Crystal	Case	Method	Hirshfeld charge of Ru in the first reactant [e]
gas-phase oxidative addition Ru(PhEt) + HBr → RuH(PhEt)Br	PhEt: ethylbenzene	ωB97X-V	0.20